Computed values

When TiWSeS (P3m1, #156) is calculated with DFT-PBEsol, the density of states within about 0.4 eV of the Fermi level is 0.671 states/eV per atom.

When Fe2PdPtNi4 (Pmm2) (1 + 1 superlattice) is calculated with DFT-PBEsol, the density is 11.34 g/cm³, the mean distance to the nearest neighbour is 2.502 Å, the lattice constant a is 3.605 Å, the lattice constant b is 3.638 Å, the lattice constant c is 7.232 Å and the mean distance from Pd to its 12 nearest neighbours is 2.594 Å.

When AuSn$_2$Sb$_2$ (gold tin antimonide) (Aea2, #41) (superlattice with a 1 + 1 repeat) is calculated with DFT-PBE, the theoretical band gap is 0.0 eV.

We ran DFT-r2SCAN on MoGeSi (Cmcm, #63) and found that its density of states within about 0.4 eV of the Fermi level is 0.129 states/eV per atom.